At the r²SCAN+rVV10 level, PuRb$_2$I$_4$Cl$_2$ (P$\bar{1}$, #2) shows a formation enthalpy of -1.70 eV atom⁻¹. According to r²SCAN, In$_3$Ta$_4$Ti$_2$C$_3$ (C2/c, #15) has a formation enthalpy of -0.61 eV atom⁻¹. At the r²SCAN level, Ta2V3Mo6 (C2/m) shows a formation enthalpy of -0.08 eV atom⁻¹. According to r²SCAN, BiPd$_4$Mg (C2/m, #12) has a formation enthalpy of -0.37 eV atom⁻¹. At the r²SCAN level, Ca2Pd4GaSn3 (P-4m2) shows a formation enthalpy of -0.70 eV atom⁻¹. At the r²SCAN level, Pd$_2$ScGe$_3$ (I4/mmm, #139) shows a formation enthalpy of -0.50 eV atom⁻¹. At the r²SCAN level, BiHf$_2$P (R3m, #160) shows a formation enthalpy of -0.86 eV atom⁻¹. At the r²SCAN+rVV10 level, RbNaBeBr4 (P21/m) shows a formation enthalpy of -1.60 eV atom⁻¹. At the r²SCAN level, NiAs-type SnPt shows a formation enthalpy of -0.61 eV atom⁻¹. In the lab, it shows a formation enthalpy of -117 kJ/mol (NiAs type, 298 K). According to r²SCAN, Ni$_4$Co$_3$V (I4/mmm, #139) has a formation enthalpy of -0.06 eV atom⁻¹. According to r²SCAN+rVV10, PoSe (P1) has a formation enthalpy of -0.06 eV atom⁻¹. According to r²SCAN, Mn$_6$ScAs$_4$ (P$\bar{6}$m2, #187) has a formation enthalpy of -0.53 eV atom⁻¹.